| Crystal | Space group | Case | Method | Remark | Overall reaction energy per atom removed [eV] |
|---|---|---|---|---|---|
| β-ZrF₄ (100) surface | - | reaction Zr* + 4 F* + 4 SiH4(g) → Zr vacancy + ZrH4(g) + 4 SiH3F(g) at a top Zr atom (originally bonded to 6 F), surface unit cell of 1.54 nm² | RPBE//r2SCAN+rVV10 | r2SCAN+rVV10 missed its lab check on which materials etch | 5.88 |
| bulk AlF3 | R-3c | etch reaction AlF3(s) + HCl(g) → AlF2Cl(g) + HF(g) | HSE06-D3(BJ)//r2SCAN+rVV10 | only r2SCAN+rVV10 has a lab check's verdict | 3.29 |
| fluorinated α-Al₂O₃(0001) with 15.3×10¹⁴ F/cm² | - | reaction Al* + 3 F* + HI(g) → Al vacancy + AlF2I(g) + HF(g) at a top Al atom (originally bonded to 3 O and 3 F), surface unit cell of 1.37 nm² | RPBE//r2SCAN+rVV10 | r2SCAN+rVV10 missed its lab check on which materials etch | 2.72 |